Within ωB97M-V//ωB97X-D3(BJ), gaseous ZnEt2(thf) (name: diethyl(tetrahydrofuran)zinc) is found to have a cation relaxation energy (E_relaxed − E_neutral geometry) of -0.85 eV.
gaseous Ta(OH)4 (name: tetrahydroxotantalum) was studied in ωB97M-V//ωB97X-D3(BJ), where its cation relaxation energy (E_relaxed − E_neutral geometry) equals -1.63 eV.
gaseous In(AsH3) (name: (arsine)indium) was studied in ωB97M-V//ωB97X-D3(BJ), where its cation relaxation energy (E_relaxed − E_neutral geometry) equals -0.11 eV and its energy change of the anion on relaxation from the neutral geometry equals -0.08 eV.
gaseous Sb(SiH3) (name: (silyl)antimony) was studied in ωB97M-V//ωB97X-D3(BJ), where its cation relaxation energy (E_relaxed − E_neutral geometry) equals -0.13 eV and its energy change of the anion on relaxation from the neutral geometry equals -0.09 eV.
Within ωB97M-V//ωB97X-D3(BJ), gaseous GeF4(NMe3) (name: tetrafluoro(trimethylamine)germanium) is found to have an energy change of the cation on relaxation from the neutral geometry (cation consists of weakly bound fragments) of -2.76 eV.
Within ωB97M-V//ωB97X-D3(BJ), gaseous Mo(O2CH)3 (name: tris(formato)molybdenum) is found to have a cation relaxation energy (E_relaxed − E_neutral geometry) of -0.77 eV and an energy change of the anion on relaxation from the neutral geometry of -0.74 eV.
gaseous TiCp(NH2)2 (name: diamido(cyclopentadienyl)titanium) was studied in ωB97M-V//ωB97X-D3(BJ), where its cation relaxation energy (E_relaxed − E_neutral geometry) equals -0.16 eV.
gaseous CrOBr3 (name: tribromooxochromium) was studied in ωB97M-V//ωB97X-D3(BJ) (remark: a ground state's spin is unsure), where its cation relaxation energy (E_relaxed − E_neutral geometry) equals -0.30 eV.
Within ωB97M-V//ωB97X-D3(BJ), gaseous Sb(OEt)2 (name: diethoxoantimony) is found to have a cation relaxation energy (E_relaxed − E_neutral geometry) of -0.62 eV and an energy change of the anion on relaxation from the neutral geometry of -0.32 eV.
Within ωB97M-V//ωB97X-D3(BJ), gaseous InMe(NMe2)2 (name: bis(dimethylamido)(methyl)indium) is found to have a cation relaxation energy (E_relaxed − E_neutral geometry) of -0.49 eV.
Within ωB97M-V//ωB97X-D3(BJ), gaseous Ru(dmae) (name: (2-dimethylaminoethoxo)ruthenium) (remark: a ground state's spin is unsure) is found to have a cation relaxation energy (E_relaxed − E_neutral geometry) of -0.09 eV.
Within ωB97M-V//ωB97X-D3(BJ), gaseous IMe (name: 1,3-dimethylimidazol-2-ylidene) is found to have a cation relaxation energy (E_relaxed − E_neutral geometry) of -0.44 eV.
Within ωB97M-V//ωB97X-D3(BJ), gaseous TaF4(OH) (name: tetrafluoro(hydroxo)tantalum) is found to have a cation relaxation energy (E_relaxed − E_neutral geometry) of -2.14 eV and an energy change of the anion on relaxation from the neutral geometry of -0.75 eV.
gaseous SiEt (name: ethylsilicon) was studied in ωB97M-V//ωB97X-D3(BJ), where its cation relaxation energy (E_relaxed − E_neutral geometry) equals -0.23 eV and its energy change of the anion on relaxation from the neutral geometry equals -0.07 eV.
gaseous SnMe3(CH2SiMe3) (name: trimethyl(trimethylsilylmethyl)tin) was studied in ωB97M-V//ωB97X-D3(BJ), where its cation relaxation energy (E_relaxed − E_neutral geometry) equals -0.81 eV.
gaseous ICl2 (name: iodine dichloride) was studied in ωB97M-V//ωB97X-D3(BJ) (remark: spin-contaminated), where its cation relaxation energy (E_relaxed − E_neutral geometry) equals -1.38 eV.
gaseous VCl3(NMe2) (name: trichloro(dimethylamido)vanadium) was studied in ωB97M-V//ωB97X-D3(BJ) (remark: spin-contaminated), where its cation relaxation energy (E_relaxed − E_neutral geometry) equals -0.26 eV.
gaseous LaCp3 (name: tris(cyclopentadienyl)lanthanum) was studied in ωB97M-V//ωB97X-D3(BJ), where its cation relaxation energy (E_relaxed − E_neutral geometry) equals -0.17 eV and its energy change of the anion on relaxation from the neutral geometry equals -0.10 eV.
Within ωB97M-V//ωB97X-D3(BJ), gaseous TaCl3(OH) (name: trichloro(hydroxo)tantalum) is found to have a cation relaxation energy (E_relaxed − E_neutral geometry) of -0.78 eV.
Within ωB97M-V//ωB97X-D3(BJ), gaseous ZrCl2I (name: dichloroiodozirconium) is found to have a cation relaxation energy (E_relaxed − E_neutral geometry) of -0.17 eV.
gaseous Al(iBu)3 (name: triisobutylaluminium (TIBA)) was studied in ωB97M-V//ωB97X-D3(BJ), where its cation relaxation energy (E_relaxed − E_neutral geometry) equals -0.86 eV.
Within ωB97M-V//ωB97X-D3(BJ), gaseous SiMe2(SiH3) (name: dimethyl(silyl)silicon) is found to have a cation relaxation energy (E_relaxed − E_neutral geometry) of -0.82 eV and an energy change of the anion on relaxation from the neutral geometry of -0.63 eV.
gaseous SnMe(NMe2) (name: (dimethylamido)(methyl)tin) was studied in ωB97M-V//ωB97X-D3(BJ), where its cation relaxation energy (E_relaxed − E_neutral geometry) equals -0.54 eV and its energy change of the anion on relaxation from the neutral geometry equals -0.15 eV.
Within ωB97M-V//ωB97X-D3(BJ), gaseous PH(iPr) (name: hydrido(isopropyl)phosphorus) is found to have a change in cation energy upon geometry optimization from the neutral structure (cation rearranges) of -0.82 eV and an energy change of the anion on relaxation from the neutral geometry of -0.05 eV.
gaseous WCl5(OH) (name: pentachloro(hydroxo)tungsten) was studied in ωB97M-V//ωB97X-D3(BJ), where its cation relaxation energy (E_relaxed − E_neutral geometry) equals -1.14 eV and its energy change of the anion on relaxation from the neutral geometry equals -0.26 eV.
Within ωB97M-V//ωB97X-D3(BJ), gaseous ScCl2 (name: scandium dichloride) is found to have a cation relaxation energy (E_relaxed − E_neutral geometry) of -0.61 eV.
gaseous TaHCl3 (name: trichlorohydridotantalum) was studied in ωB97M-V//ωB97X-D3(BJ), where its cation relaxation energy (E_relaxed − E_neutral geometry) equals -0.42 eV and its energy change of the anion on relaxation from the neutral geometry equals -0.27 eV.
gaseous Zn(SMe)2 (name: bis(methanethiolato)zinc) was studied in ωB97M-V//ωB97X-D3(BJ), where its cation relaxation energy (E_relaxed − E_neutral geometry) equals -0.18 eV.
gaseous Si(iBu)Cl3 (name: trichloro(isobutyl)silane) was studied in ωB97M-V//ωB97X-D3(BJ), where its cation relaxation energy (E_relaxed − E_neutral geometry) equals -0.82 eV.
gaseous AsCl (name: arsenic monochloride) was studied in ωB97M-V//ωB97X-D3(BJ), where its cation relaxation energy (E_relaxed − E_neutral geometry) equals -0.13 eV and its energy change of the anion on relaxation from the neutral geometry equals -0.14 eV.
gaseous tBuBr (name: tert-butyl bromide) was studied in ωB97M-V//ωB97X-D3(BJ), where its energy change of the cation on relaxation from the neutral geometry (cation consists of weakly bound fragments) equals -0.37 eV.
gaseous Mo(NtBu)2Cl (name: bis(tert-butylimido)chloromolybdenum) was studied in ωB97M-V//ωB97X-D3(BJ), where its cation relaxation energy (E_relaxed − E_neutral geometry) equals -0.47 eV and its energy change of the anion on relaxation from the neutral geometry equals -0.14 eV.